{"compound": "ordered Hg0.25Cd0.75Se", "space_group": "P-43m", "method": "HSE06 with spin-orbit coupling where it matters, averaged at 300 K, over all directions", "HSE06 mean hole effective mass mh* [m0]": 0.67}